Calculated properties

At the evGW0 from r2SCAN level, La4O4TeSe in #123 shows an evGW0 direct band gap of 4.10 eV.